GGA-PBE gives orthorhombic NiGe (Pnma) (remark: doubtful: it includes the strain energy of another functional's geometry) a formation energy per atom of -0.30 eV atom⁻¹.
LDA predicts that orthorhombic SrCaH4 (010) (Pmc21) (20.8 Å thick layer) (remark: doubtful: it includes the strain energy of another functional's geometry) has a surface energy σ of 0.80 J/m².
LDA predicts that the (11-20) surface of NbVC (P3m1) (7.5 Å film) has a density of electronic states g(E) within roughly 0.2 eV on either side of the Fermi level of 0.784 states/eV per atom.
GGA-PBE gives the (100) surface of Li3PS4 (I-42m) (5.6 Å film) an E_vac − E_VBM of 5.72 eV.